Relaxed structures from a DFT study of an O vacancy near the interface of SiO2 on relaxed Si0.5Ge0.5(001)

They can include metastable forms and reference structures, such as a clean host or a free molecule. Learned potentials proposed many of the starting structures, and made any amorphous part.

A periodic cell (Ge47H4O71Si89, charge +2), relaxed in r2SCAN:
211
Lattice="11.1006 0 0 0 11.1006 0 0.0499 0.6202 30.3851" pbc="T T T"
H 2.742 8.352 0.006
O 10.553 5.437 0.206
O 10.965 0.397 0.294
O 5.36 9.206 0.435
O 3.52 10.984 0.444
Ge 6.628 1.19 0.533
Ge 1.728 7.36 0.565
Si 4.696 4.805 0.75
Si 9.913 10.314 0.729
Si 0.957 1.498 0.836
Si 6.604 6.328 0.785
Si 9.529 4.433 0.968
Si 5.839 8.328 1.741
Si 2.708 0.342 1.832
Ge 5.625 2.95 1.943
Si 2.86 5.752 1.932
Ge 0.079 8.612 1.911
Si 8.231 0.172 2.023
Ge 10.96 3.022 2.173
Si 8.201 5.678 2.346
Ge 4.119 1.609 3.304
Si 1.446 4.396 3.336
Ge 4.235 7.205 3.264
Si 6.98 9.768 3.305
Si 1.514 9.924 3.299
Ge 9.732 7.212 3.358
Ge 9.576 1.553 3.483
Si 6.937 4.19 3.564
Ge 5.529 0.103 4.648
Ge 0.033 0.137 4.714
Si 2.783 3.012 4.725
Ge 0.027 5.746 4.729
Si 2.841 8.558 4.699
Ge 5.515 5.7 4.754
Si 8.367 8.552 4.774
Si 8.316 2.93 4.931
Ge 1.422 1.588 6.102
Si 4.111 4.36 6.148
Ge 6.99 7.105 6.113
Ge 1.457 7.156 6.098
Si 4.149 9.906 6.115
Si 9.723 9.906 6.144
Ge 6.919 1.481 6.162
Si 9.722 4.368 6.154
Si 2.781 0.165 7.492
Ge 0.03 2.998 7.516
Ge 5.541 2.977 7.507
Si 2.763 5.727 7.511
Si 8.335 5.708 7.519
Ge 0.036 8.548 7.515
Ge 5.572 8.548 7.487
Si 8.341 11.235 7.527
Ge 4.125 1.578 8.896
Ge 9.7 1.572 8.89
Si 6.973 4.335 8.895
Si 1.416 4.372 8.896
Ge 4.145 7.136 8.879
Ge 9.696 7.127 8.884
Si 1.436 9.915 8.909
Si 6.975 9.895 8.895
Si 2.779 3.017 10.255
Si 8.353 2.987 10.271
Ge 5.544 5.705 10.268
Ge 11.093 5.708 10.279
Si 2.795 8.541 10.283
Si 8.322 8.534 10.253
Ge 0.017 11.27 10.303
Ge 5.575 11.278 10.271
Ge 6.971 7.127 11.645
Si 4.17 9.912 11.641
Si 9.663 9.883 11.634
Ge 1.444 1.637 11.667
Ge 6.993 1.605 11.675
Si 9.7 4.34 11.669
Si 4.11 4.362 11.658
Ge 1.416 7.109 11.665
Ge 5.569 3.068 13.027
Si 8.316 5.692 13.016
Ge 5.551 8.533 13.036
Ge 11.065 8.52 13.008
Si 8.344 11.248 13.035
Si 2.847 11.321 12.989
Ge 0.029 3.039 13.094
Si 2.734 5.675 13.082
Si 1.385 9.983 14.233
Ge 4.244 1.609 14.414
Ge 9.707 1.581 14.407
Ge 4.101 7.109 14.401
Ge 9.648 7.069 14.432
Si 6.994 9.867 14.404
Si 6.895 4.488 14.453
Si 1.438 4.327 14.59
Si 2.694 8.612 15.595
Si 8.218 2.971 15.655
Si 8.351 8.527 15.798
Ge 5.659 11.234 15.809
Ge 0.106 11.317 15.78
Si 2.846 2.916 15.899
Ge 5.521 5.892 15.929
Ge 11.053 5.713 15.995
Si 0.906 7.945 16.909
Si 10.189 9.5 16.909
Ge 3.682 10.307 16.93
Si 2.004 0.972 17.04
Si 7.134 1.52 17.105
Si 4.29 4.286 17.218
Ge 9.577 3.994 17.295
Si 6.9 7.39 17.288
H 10.624 2.983 17.775
O 8.393 0.903 18.004
O 7.529 6.222 18.229
Si 5.55 2.628 18.366
O 3.418 5.139 18.371
O 6.353 8.513 18.375
H 3.869 9.839 18.37
Si 0.2 6.169 18.509
O 1.145 7.488 18.523
O 9.85 9.85 18.487
O 1.838 1.049 18.706
O 4.429 1.514 18.831
Si 8.651 5.397 19.021
O 0.91 4.878 19.142
Si 8.956 11.021 19.157
O 9.915 6.412 19.311
Si 3.037 1.616 19.645
Si 2.452 4.662 19.572
O 6.274 3.145 19.724
Si 6.581 9.164 19.844
O 7.661 10.357 19.861
O 2.696 3.147 19.966
O 9.906 0.706 20.227
O 8.003 4.927 20.434
O 5.186 9.771 20.435
Si 6.578 4.246 20.843
O 5.329 5.278 20.867
O 2.658 5.485 20.948
O 7.095 8.031 20.917
O 3.246 0.937 21.077
O 4.053 7.565 21.133
Si 4.07 6.02 21.531
Si 4.413 9.037 21.662
Si 10.43 11.521 21.733
O 0.923 11.45 22.012
O 3.046 9.731 22.147
O 9.872 10.05 22.091
O 6.723 3.5 22.248
Si 2.511 11.264 22.274
Si 6.875 7.99 22.526
O 10.544 7.61 22.622
O 9.761 1.525 22.702
O 5.518 8.833 22.861
O 6.792 6.459 23.037
O 4.046 5.808 23.135
Si 9.68 8.916 23.175
Si 0.401 6.567 23.275
O 8.124 8.617 23.325
O 10.933 5.119 23.449
O 2.963 0.66 23.736
Si 6.4 3.044 23.755
O 1.817 6.969 23.779
O 5.034 2.22 23.884
Si 9.153 1.776 24.178
O 7.573 2.035 24.19
Si 3.199 6.272 24.418
Si 7.05 5.854 24.529
O 10.295 9.177 24.628
O 6.338 4.405 24.652
O 8.648 5.583 24.657
Si 3.971 1.388 24.774
O 9.844 3.117 24.761
Si 9.985 4.696 24.758
O 9.432 11.61 25.116
O 2.757 5.009 25.274
O 3.936 7.391 25.283
O 3.083 2.443 25.602
O 6.507 6.947 25.599
Si 10.242 10.368 25.734
O 4.704 11.504 25.837
O 10.852 5.193 26.001
O 0.675 10.762 26.008
Si 3.159 3.859 26.345
Si 5.176 7.566 26.34
O 5.23 9.12 26.767
O 4.601 4.139 26.995
O 9.528 9.848 27.085
Si 4.494 10.532 27.137
O 2.896 10.338 27.313
Si 1.421 10.95 27.44
O 2.116 3.883 27.541
Si 10.616 5.097 27.609
O 4.926 6.666 27.649
O 1.332 1.407 27.796
O 9.109 5.608 27.888
O 10.787 3.559 28.121
Si 5.154 5.133 28.145
O 0.609 6.1 28.249
O 6.712 4.731 28.269
Si 1.158 2.894 28.366
O 0.6 10.1 28.539
Si 10.149 9.605 28.57
O 5.023 11.139 28.552
Si 7.961 5.425 29.016
O 10.182 8.058 28.97
Si 0.221 7.033 29.529
O 4.407 4.985 29.565
H 7.385 2.33 29.674
O 7.412 6.82 29.669
O 9.317 10.42 29.684
O 1.58 2.916 29.91
O 8.571 4.462 30.18
Si 5.044 11.279 30.198

A periodic cell (Ge47H4O71Si89, charge +1, net moment 1 μB), relaxed in r2SCAN:
211
Lattice="11.1006 0 0 0 11.1006 0 0.0499 0.6202 30.3851" pbc="T T T"
H 2.758 8.355 0.015
O 10.585 5.431 0.217
O 10.975 0.406 0.315
O 5.366 9.214 0.444
O 3.535 10.994 0.443
Ge 6.641 1.187 0.529
Ge 1.737 7.358 0.55
Si 4.707 4.802 0.739
Si 9.927 10.32 0.745
Si 0.968 1.514 0.833
Si 6.612 6.333 0.776
Si 9.534 4.438 0.95
Si 5.848 8.33 1.74
Si 2.72 0.352 1.825
Ge 5.642 2.951 1.938
Si 2.869 5.753 1.923
Ge 0.099 8.612 1.91
Si 8.24 0.176 2.032
Ge 10.959 3.027 2.172
Si 8.212 5.683 2.337
Ge 4.134 1.613 3.301
Si 1.454 4.398 3.329
Ge 4.243 7.202 3.261
Si 6.99 9.768 3.308
Si 1.529 9.928 3.296
Ge 9.745 7.215 3.353
Ge 9.586 1.558 3.488
Si 6.952 4.193 3.558
Ge 5.54 0.104 4.649
Ge 0.045 0.138 4.712
Si 2.793 3.013 4.72
Ge 0.038 5.748 4.726
Ge 5.526 5.7 4.749
Si 2.854 8.56 4.697
Si 8.38 8.551 4.773
Si 8.327 2.935 4.934
Ge 1.436 1.586 6.1
Si 4.123 4.359 6.145
Ge 7.002 7.102 6.111
Ge 1.469 7.157 6.097
Si 4.162 9.904 6.115
Si 9.736 9.907 6.143
Ge 6.931 1.482 6.163
Si 9.736 4.37 6.155
Si 2.794 0.163 7.492
Ge 0.044 2.996 7.515
Ge 5.551 2.976 7.508
Si 2.776 5.726 7.51
Si 8.348 5.707 7.52
Ge 0.048 8.548 7.516
Ge 5.586 8.546 7.487
Si 8.354 11.235 7.527
Ge 4.138 1.573 8.897
Ge 9.715 1.571 8.892
Si 6.987 4.333 8.896
Si 1.431 4.368 8.895
Ge 4.16 7.133 8.879
Ge 9.709 7.126 8.886
Si 1.45 9.913 8.911
Si 6.989 9.892 8.894
Si 2.793 3.013 10.257
Si 8.366 2.983 10.275
Ge 5.56 5.705 10.271
Ge 11.105 5.702 10.277
Si 2.808 8.535 10.284
Si 8.335 8.532 10.256
Ge 0.033 11.27 10.306
Ge 5.589 11.273 10.272
Si 4.184 9.905 11.641
Si 9.68 9.88 11.633
Ge 1.458 1.638 11.675
Ge 7.008 1.597 11.679
Si 9.712 4.338 11.672
Si 4.13 4.354 11.658
Ge 1.43 7.098 11.663
Ge 6.987 7.126 11.653
Ge 5.588 3.062 13.034
Si 8.335 5.691 13.025
Ge 5.564 8.531 13.043
Ge 11.076 8.507 13.002
Si 8.363 11.243 13.039
Si 2.863 11.316 12.989
Ge 0.039 3.042 13.103
Si 2.748 5.659 13.079
Si 1.397 9.969 14.22
Ge 4.261 1.601 14.417
Ge 9.716 1.584 14.415
Ge 4.113 7.091 14.395
Ge 9.675 7.061 14.445
Si 7.016 9.862 14.409
Si 6.92 4.478 14.462
Si 1.453 4.325 14.602
Si 2.705 8.596 15.579
Si 8.25 2.981 15.688
Si 8.358 8.508 15.807
Ge 5.697 11.244 15.812
Ge 0.112 11.297 15.764
Si 2.847 2.887 15.904
Ge 5.526 5.87 15.925
Ge 11.086 5.727 16.02
Si 0.91 7.965 16.91
Si 10.181 9.506 16.916
Ge 3.728 10.276 16.894
Si 2.025 0.905 17.02
Si 7.154 1.536 17.139
Si 4.286 4.264 17.21
Ge 9.64 4.016 17.308
Si 6.904 7.358 17.292
H 10.693 3.003 17.774
O 8.414 0.925 18.03
O 7.524 6.167 18.21
O 3.403 5.134 18.335
H 3.907 9.807 18.332
Si 5.54 2.624 18.389
O 6.359 8.477 18.37
O 1.154 7.589 18.545
O 9.854 9.871 18.488
Si 0.217 6.274 18.595
O 1.868 0.867 18.683
O 4.432 1.488 18.831
Si 8.674 5.399 19.024
O 0.918 4.984 19.203
Si 8.953 11.024 19.189
O 9.884 6.488 19.293
Si 2.459 4.631 19.55
Si 3.014 1.553 19.613
O 2.542 3.068 19.744
O 6.217 3.19 19.744
Si 6.566 9.143 19.844
O 7.63 10.352 19.828
O 9.872 0.699 20.28
O 8.05 4.886 20.423
O 5.152 9.733 20.398
Si 6.604 4.269 20.868
O 5.433 5.377 20.91
O 7.088 8.032 20.92
O 2.804 5.281 20.964
O 3.23 0.99 21.089
O 3.953 7.54 21.072
Si 4.103 6.017 21.557
Si 4.356 8.999 21.619
Si 10.408 11.482 21.79
O 0.913 11.482 22.015
O 3.012 9.745 22.085
O 9.914 9.986 22.085
O 6.729 3.488 22.251
Si 2.495 11.274 22.27
Si 6.861 8.015 22.538
O 10.367 7.524 22.745
O 9.736 1.456 22.785
Si 0.457 6.426 22.783
O 5.446 8.784 22.822
O 6.84 6.482 23.044
O 4.056 5.884 23.158
Si 9.646 8.875 23.208
O 8.042 8.752 23.329
O 10.872 5.07 23.368
O 2.975 0.64 23.732
Si 6.392 3.052 23.768
O 1.687 6.89 23.769
O 5.004 2.255 23.895
Si 9.121 1.812 24.241
O 7.527 2.004 24.2
Si 3.069 6.302 24.384
Si 7.057 5.877 24.544
O 6.351 4.419 24.645
O 10.207 9.275 24.649
Si 10.002 4.772 24.696
O 8.641 5.651 24.742
Si 3.963 1.388 24.776
O 9.75 3.189 24.767
O 2.791 4.98 25.245
O 9.404 0.618 25.271
O 3.813 7.407 25.298
O 3.06 2.409 25.63
O 6.42 6.953 25.582
Si 10.197 10.418 25.771
O 4.705 11.497 25.832
O 10.873 5.181 25.981
O 0.645 10.781 26.043
Si 3.155 3.852 26.326
Si 5.078 7.552 26.311
O 5.169 9.1 26.777
O 4.599 4.093 27.006
O 9.507 9.863 27.129
Si 4.475 10.529 27.129
O 2.88 10.379 27.341
O 2.118 3.894 27.538
Si 1.396 10.97 27.461
Si 10.621 5.116 27.565
O 4.863 6.646 27.634
O 1.3 1.421 27.841
O 9.12 5.641 27.886
O 10.785 3.596 28.146
Si 5.14 5.123 28.124
O 0.606 6.123 28.233
O 6.709 4.758 28.257
Si 1.151 2.925 28.367
O 5.032 11.132 28.547
Si 10.142 9.613 28.593
O 0.595 10.107 28.573
Si 7.964 5.448 28.992
O 10.172 8.07 29.02
Si 0.221 7.032 29.518
O 4.42 4.97 29.566
H 7.413 2.338 29.684
O 7.416 6.838 29.666
O 9.313 10.425 29.719
O 1.581 2.946 29.918
O 8.566 4.486 30.169
Si 5.053 11.28 30.183

A periodic cell (Ge47H4O71Si89, charge +2), relaxed in r2SCAN:
211
Lattice="11.1006 0 0 0 11.1006 0 0.0499 0.6202 30.3851" pbc="T T T"
H 2.735 8.391 0.002
O 10.511 5.542 0.159
O 10.936 0.409 0.33
O 3.532 11.038 0.383
Ge 6.647 1.183 0.506
Ge 1.704 7.376 0.483
O 5.329 9.227 0.46
Si 0.931 1.546 0.748
Si 4.695 4.807 0.657
Si 6.611 6.339 0.714
Si 9.511 4.476 0.85
Si 9.901 10.319 0.766
Si 5.842 8.329 1.727
Si 2.709 0.38 1.76
Ge 5.626 2.96 1.898
Si 2.851 5.762 1.865
Ge 0.089 8.603 1.906
Si 8.22 0.193 2.053
Ge 10.936 3.066 2.115
Si 8.195 5.678 2.299
Ge 4.224 7.194 3.226
Ge 4.123 1.619 3.261
Si 1.446 4.404 3.282
Ge 9.729 7.2 3.326
Si 6.985 9.761 3.302
Si 1.523 9.942 3.252
Ge 9.587 1.59 3.459
Si 6.937 4.194 3.519
Ge 5.527 0.105 4.645
Ge 0.045 0.144 4.704
Si 2.781 3.013 4.703
Ge 0.031 5.742 4.72
Ge 5.511 5.708 4.743
Si 2.845 8.563 4.685
Si 8.367 8.539 4.778
Si 8.31 2.947 4.934
Ge 1.441 1.579 6.093
Si 4.122 4.344 6.129
Si 9.738 4.363 6.149
Ge 1.468 7.146 6.083
Ge 6.999 7.088 6.111
Si 4.16 9.894 6.105
Si 9.737 9.894 6.128
Ge 6.93 1.471 6.154
Ge 0.043 2.98 7.534
Ge 5.54 2.962 7.533
Si 2.777 5.71 7.531
Si 8.349 5.698 7.545
Ge 0.042 8.53 7.538
Ge 5.581 8.532 7.511
Si 8.352 11.216 7.547
Si 2.798 11.251 7.512
Ge 4.146 1.542 8.927
Ge 9.721 1.547 8.901
Si 1.444 4.331 8.919
Si 6.994 4.311 8.904
Ge 4.168 7.106 8.89
Ge 9.715 7.102 8.919
Si 1.461 9.886 8.917
Si 6.992 9.868 8.917
Si 2.799 2.971 10.328
Si 8.368 2.954 10.309
Ge 0.017 5.665 10.33
Ge 5.573 5.684 10.31
Si 2.814 8.505 10.322
Si 8.331 8.51 10.318
Ge 0.044 11.244 10.334
Ge 5.592 11.24 10.335
Ge 1.465 1.566 11.739
Ge 7.025 1.567 11.72
Si 4.162 4.326 11.697
Si 9.717 4.289 11.715
Ge 1.46 7.057 11.697
Ge 6.983 7.092 11.711
Si 4.191 9.851 11.697
Si 9.708 9.858 11.667
Ge 11.087 8.458 13.045
Ge 5.615 3.031 13.103
Si 2.792 5.631 13.139
Si 8.346 5.66 13.083
Ge 5.549 8.482 13.149
Si 2.855 11.221 13.089
Si 8.392 11.226 13.098
Ge 0.044 2.981 13.171
Si 1.414 9.824 14.344
Ge 4.275 1.545 14.449
Si 7.066 9.819 14.45
Ge 9.732 1.536 14.527
Si 6.964 4.434 14.544
Ge 9.747 6.976 14.477
Ge 4.087 7.061 14.543
Si 1.466 4.304 14.619
Si 8.348 3.026 15.836
Si 8.423 8.446 15.825
Si 2.623 8.462 15.844
Ge 0.094 11.159 15.841
Ge 5.733 11.21 15.839
Si 2.84 2.826 15.915
Ge 5.556 5.812 16.022
Ge 0.08 5.721 16.065
Ge 3.777 10.221 16.905
Si 2.032 0.808 17.008
Si 10.227 9.348 17.062
Si 7.159 1.539 17.158
Si 4.232 4.218 17.255
Si 6.982 7.327 17.331
Si 0.868 7.692 17.308
Ge 9.826 4.131 17.394
H 10.803 3.039 17.845
O 8.413 0.891 18.025
O 3.262 5.057 18.326
O 7.702 6.234 18.279
O 6.398 8.484 18.346
Si 5.496 2.573 18.419
H 3.98 9.857 18.367
O 9.783 9.801 18.579
O 1.847 0.702 18.662
O 4.369 1.45 18.829
O 1.081 7.559 18.962
Si 8.823 5.447 19.134
Si 8.918 11.015 19.216
O 0.852 5.059 19.512
Si 2.935 1.481 19.584
O 2.339 2.959 19.616
Si 2.371 4.538 19.584
O 9.868 6.534 19.738
O 6.16 3.083 19.796
Si 6.556 9.142 19.829
O 7.566 10.399 19.858
Si 0.369 6.529 20.047
O 9.876 0.71 20.259
O 8.089 4.733 20.387
O 5.104 9.654 20.361
Si 6.63 4.207 20.842
O 5.523 5.385 20.822
O 7.101 8.032 20.891
O 2.936 5.045 20.998
O 3.89 7.443 21.049
O 3.152 0.976 21.08
Si 4.175 5.923 21.517
Si 4.309 8.913 21.576
Si 10.379 0.492 21.793
O 2.985 9.691 22.05
O 0.867 11.35 22.041
O 6.722 3.487 22.258
O 9.599 10.282 22.273
Si 2.466 11.217 22.256
Si 0.448 6.673 22.486
Si 6.833 7.964 22.494
O 9.884 1.739 22.686
O 10.524 7.905 22.667
O 5.405 8.709 22.775
O 6.801 6.425 22.971
O 4.163 5.806 23.128
O 10.811 5.374 23.157
Si 9.549 9.024 23.257
O 1.807 6.9 23.375
O 7.993 8.648 23.352
O 2.999 0.612 23.696
Si 6.461 3.039 23.776
O 5.088 2.217 23.922
O 7.649 2.03 24.178
Si 9.258 2.004 24.156
Si 3.068 6.311 24.219
Si 10.029 5.019 24.533
Si 7.047 5.9 24.492
O 9.793 3.437 24.629
Si 3.959 1.403 24.735
O 6.453 4.401 24.666
O 8.648 5.846 24.679
O 10.031 9.355 24.742
O 2.689 5.045 25.14
O 9.691 0.854 25.195
O 3.746 7.43 25.181
O 3.031 2.475 25.5
O 6.347 6.962 25.508
O 10.899 5.397 25.844
Si 10.225 10.559 25.766
O 4.637 11.542 25.857
O 0.714 10.671 26.045
Si 3.113 3.916 26.202
Si 5.003 7.573 26.207
O 5.114 9.116 26.696
O 4.561 4.164 26.884
Si 4.461 10.538 27.119
O 9.478 10.157 27.157
Si 10.607 5.201 27.411
O 2.115 3.93 27.453
O 2.886 10.398 27.455
Si 1.401 10.984 27.468
O 4.785 6.692 27.557
O 1.262 1.462 27.726
O 9.102 5.702 27.78
O 10.753 3.655 27.936
Si 5.099 5.172 28.02
Si 1.101 2.971 28.229
O 6.676 4.826 28.166
O 0.584 6.145 28.184
O 5.091 11.111 28.528
Si 10.114 9.722 28.57
O 0.567 10.212 28.627
Si 7.949 5.495 28.882
O 10.163 8.143 28.866
Si 0.172 7.093 29.422
O 4.412 4.989 29.488
O 7.417 6.871 29.613
H 7.442 2.351 29.685
O 1.457 2.98 29.81
O 9.265 10.41 29.768
O 8.56 4.524 30.062
Si 5.057 11.281 30.15

A periodic cell (Ge47H4O71Si89, charge +1, net moment 1 μB), relaxed in r2SCAN:
211
Lattice="11.1006 0 0 0 11.1006 0 0.0499 0.6202 30.3851" pbc="T T T"
H 2.733 8.381 0.007
O 10.498 5.545 0.16
O 10.934 0.407 0.326
O 3.534 11.035 0.386
Ge 6.65 1.184 0.523
Ge 1.706 7.371 0.505
O 5.334 9.226 0.466
Si 4.701 4.807 0.673
Si 6.611 6.34 0.73
Si 0.933 1.538 0.757
Si 9.906 10.316 0.781
Si 9.509 4.474 0.868
Si 5.844 8.327 1.736
Si 2.708 0.378 1.767
Ge 5.628 2.959 1.909
Si 2.858 5.758 1.878
Ge 0.092 8.604 1.918
Si 8.226 0.186 2.061
Ge 10.944 3.061 2.116
Si 8.194 5.674 2.309
Ge 4.234 7.189 3.241
Ge 4.125 1.611 3.271
Si 1.45 4.399 3.296
Ge 9.733 7.195 3.34
Si 6.986 9.757 3.313
Si 1.531 9.939 3.268
Ge 9.595 1.585 3.469
Si 6.941 4.19 3.537
Ge 5.53 0.099 4.649
Ge 0.048 0.141 4.708
Si 2.786 3.006 4.708
Ge 0.036 5.737 4.724
Si 2.851 8.558 4.691
Ge 5.517 5.697 4.753
Si 8.374 8.534 4.782
Si 8.32 2.939 4.937
Ge 1.444 1.574 6.103
Si 4.123 4.338 6.143
Ge 1.471 7.141 6.095
Ge 7.004 7.084 6.12
Si 4.165 9.889 6.116
Si 9.741 9.891 6.139
Ge 6.935 1.467 6.162
Si 9.743 4.359 6.16
Ge 0.049 2.976 7.536
Ge 5.548 2.955 7.532
Si 2.778 5.702 7.531
Si 8.356 5.693 7.545
Ge 0.048 8.526 7.539
Ge 5.588 8.528 7.511
Si 2.802 11.246 7.513
Si 8.356 11.212 7.546
Ge 4.149 1.54 8.931
Ge 9.725 1.543 8.907
Si 1.445 4.328 8.928
Si 6.999 4.308 8.91
Ge 4.17 7.102 8.894
Ge 9.717 7.099 8.925
Si 1.464 9.883 8.925
Si 6.997 9.865 8.923
Si 2.805 2.967 10.323
Si 8.373 2.951 10.304
Ge 0.019 5.661 10.327
Ge 5.576 5.679 10.302
Si 2.82 8.501 10.316
Si 8.336 8.507 10.314
Ge 0.047 11.24 10.331
Ge 5.595 11.236 10.33
Ge 1.468 1.565 11.74
Ge 7.027 1.565 11.719
Si 4.165 4.325 11.697
Si 9.717 4.287 11.717
Ge 1.461 7.056 11.698
Ge 6.983 7.089 11.71
Si 4.192 9.851 11.698
Si 9.709 9.856 11.671
Ge 11.09 8.456 13.036
Ge 5.618 3.03 13.094
Si 2.795 5.629 13.13
Si 8.346 5.657 13.075
Ge 5.554 8.48 13.139
Si 2.857 11.218 13.084
Si 8.392 11.223 13.091
Ge 0.047 2.979 13.163
Si 1.412 9.824 14.342
Ge 4.277 1.547 14.446
Si 7.062 9.82 14.448
Ge 9.73 1.538 14.521
Si 6.963 4.432 14.54
Ge 9.745 6.978 14.471
Ge 4.089 7.061 14.538
Si 1.468 4.303 14.613
Si 8.346 3.021 15.828
Si 8.423 8.447 15.818
Si 2.624 8.46 15.836
Ge 0.093 11.161 15.833
Ge 5.733 11.211 15.835
Si 2.84 2.827 15.91
Ge 5.555 5.811 16.016
Ge 0.083 5.723 16.052
Ge 3.775 10.221 16.899
Si 2.029 0.81 17.002
Si 10.228 9.35 17.053
Si 7.157 1.539 17.158
Si 4.234 4.216 17.251
Si 6.984 7.325 17.323
Si 0.867 7.691 17.299
Ge 9.827 4.134 17.377
H 10.803 3.045 17.841
O 8.408 0.894 18.037
O 3.267 5.049 18.335
O 7.704 6.239 18.282
O 6.399 8.48 18.347
Si 5.495 2.572 18.414
H 3.973 9.859 18.362
O 9.787 9.801 18.576
O 1.843 0.704 18.66
O 4.368 1.448 18.827
O 1.076 7.554 18.96
Si 8.825 5.439 19.123
Si 8.922 11.011 19.214
O 0.856 5.053 19.522
Si 2.935 1.476 19.579
O 2.34 2.954 19.637
Si 2.375 4.533 19.59
O 9.866 6.522 19.748
O 6.141 3.077 19.807
Si 6.561 9.135 19.827
O 7.576 10.388 19.867
Si 0.369 6.525 20.043
O 9.88 0.7 20.266
O 8.088 4.72 20.375
O 5.112 9.651 20.368
Si 6.63 4.202 20.838
O 5.529 5.386 20.831
O 7.102 8.023 20.892
O 2.94 5.043 21.005
O 3.157 0.963 21.075
O 3.894 7.441 21.054
Si 4.178 5.921 21.521
Si 4.317 8.91 21.58
Si 10.387 0.492 21.797
O 0.874 11.344 22.048
O 2.994 9.686 22.061
O 6.733 3.487 22.259
O 9.602 10.291 22.297
Si 2.475 11.214 22.258
Si 0.453 6.676 22.486
Si 6.838 7.957 22.494
O 9.901 1.747 22.687
O 10.535 7.914 22.673
O 5.411 8.702 22.779
O 6.809 6.42 22.977
O 4.168 5.807 23.133
O 10.813 5.381 23.167
Si 9.553 9.025 23.267
O 1.812 6.901 23.379
O 7.998 8.643 23.35
O 3.009 0.616 23.697
Si 6.472 3.037 23.776
O 5.104 2.208 23.922
O 7.664 2.031 24.177
Si 9.274 2.006 24.158
Si 3.072 6.312 24.224
Si 10.037 5.023 24.545
Si 7.051 5.898 24.498
O 9.806 3.438 24.635
Si 3.97 1.403 24.738
O 6.459 4.397 24.669
O 8.651 5.843 24.689
O 10.023 9.346 24.758
O 2.694 5.047 25.146
O 9.704 0.85 25.191
O 3.75 7.432 25.186
O 3.047 2.482 25.497
O 6.349 6.96 25.511
Si 10.231 10.556 25.775
O 10.902 5.401 25.856
O 4.646 11.542 25.863
O 0.721 10.659 26.044
Si 3.121 3.918 26.21
Si 5.007 7.573 26.215
O 5.121 9.117 26.697
O 4.567 4.171 26.891
Si 4.469 10.54 27.13
O 9.485 10.167 27.168
Si 10.61 5.2 27.427
O 2.119 3.926 27.456
O 2.892 10.397 27.451
Si 1.407 10.982 27.468
O 4.789 6.694 27.563
O 1.266 1.462 27.707
O 9.105 5.698 27.79
O 10.758 3.65 27.936
Si 5.106 5.175 28.034
Si 1.105 2.965 28.234
O 6.683 4.83 28.169
O 0.591 6.138 28.198
O 5.095 11.111 28.536
Si 10.123 9.723 28.582
O 0.575 10.217 28.63
Si 7.954 5.494 28.9
O 10.179 8.141 28.854
Si 0.179 7.091 29.437
O 4.418 4.99 29.497
O 7.419 6.87 29.622
H 7.442 2.341 29.693
O 1.465 2.962 29.809
O 9.272 10.402 29.778
O 8.563 4.519 30.071
Si 5.063 11.283 30.165
